Task: estimate the DFT-r2SCAN result for tetragonal Au₇MgSr₂ [P4̄m2].
Answer: R at λ = 450 nm 44 %, R at λ = 550 nm 54 %, R at λ = 633 nm 62 % and R at λ = 650 nm 62 %

Q: What does DFT-r2SCAN give for orthorhombic AlGa₅Rh₆ [Immm]?
A: The R at λ = 450 nm is 47 %, the R at λ = 550 nm is 44 %, the R at λ = 633 nm is 42 % and the R at λ = 650 nm is 42 %.

Task: estimate the DFT-r2SCAN result for tetragonal Mn₃V₂Ta [P4/mmm].
Answer: R at λ = 450 nm 53 %, R at λ = 550 nm 57 %, R at λ = 633 nm 55 % and R at λ = 650 nm 56 %

Task: estimate the DFT-r2SCAN result for Hf3Ru4Ga [Pmmm].
Answer: R at λ = 450 nm 47 %, R at λ = 550 nm 46 %, R at λ = 633 nm 47 % and R at λ = 650 nm 47 %